Computed values

Ba3In2O5Cl2 in No. 139 | r²SCAN+rVV10 | proportion of oxygen p states at the valence band edge: 92 %
Ra2OSe in No. 129 | r2SCAN | proportion of oxygen p states at the valence band edge: 33 %
LaGaOS2 in No. 57 | r2SCAN | proportion of oxygen p states at the valence band edge: 2 %
NaBa2CuO3 in No. 123 | PBE | proportion of oxygen p states at the valence band edge: 53 % | Cu d-orbital contribution to the top of the valence band: 43 %
Ba5Bi2O9Cl2 in No. 166 | r2SCAN | proportion of oxygen p states at the valence band edge: 96 %
iron(III) arsenate (FeAsO4) in No. 152 | r2SCAN | proportion of oxygen p states at the valence band edge: 71 %
Ba4Cd3O4S3 in P63mc | r2SCAN | proportion of oxygen p states at the valence band edge: 78 %
Ra3In2O5Cl2 in I4/mmm | r2SCAN | proportion of oxygen p states at the valence band edge: 94 %